Calculated properties

Pb4S3Se (Pmmn), (100) surface, 10.5 Å film by HSE12 → CBM depth below vacuum 4.06 eV
L10 PtCo (P4/mmm, #123), Mo_Co, 1 in 16 by PET-OMat-S (machine-learned potential) → ΔE_sub -0.29 eV
RbSiH3 (P21/m), (010) surface, 13.4 Å film by HSE → VBM depth below vacuum 4.40 eV
rhombohedral Co3AsO8 (R-3m, #166), Bi_As, 1 in 4 by GGA-PBEsol → ΔE_sub 2.04 eV
orthorhombic MoZrGe (010) surface (Pnma, #62), 3.5 Å film by GGA-PBEsol → N(E) within ~0.2 eV of EF 0.715 states/eV per atom
triclinic Al2AuAg (P-1, #2) by DFT-LDA → N(E) within ~0.4 eV of EF 0.223 states/eV per atom
ScTiPd6 (P4/mmm), neutral Pd vacancy (next to 8 Pd and 4 Ti), 32-atom cell by r²SCAN (remark: doubtful) → N(E) within ~0.4 eV of EF 0.419 states/eV per atom
BaAuGa (P213), (001) surface, 6.9 Å film by HSE (remark: doubtful: the gap is so narrow that the bands may be crossed or inverted) → calculated lowest direct bandgap 0.225 eV